DFT results

amorphous InGaZnO4, O atom (of a hydroxyl; neighbours Ga at 2.02 Å (which has 5 O), Zn at 2.02 Å (5 O), Ga at 2.08 Å (5 O); H at 0.970 Å; 0.97 Å from the defect) at interstitial H (charge +1; as a hydroxyl; nearest metals Ga at 2.4 Å, Ga at 2.7 Å, Zn at 2.7 Å, Ga at 2.8 Å and Ga at 3.2 Å); r²SCAN ΔSCF (remark: a learned potential made the glass; includes a lasting rearrangement of the glass; without the cell's charged background, about 0.2 eV higher per unit of positive charge); E_B(O 1s) − ⟨E_B(O 1s, defect-free film)⟩: 1.97 eV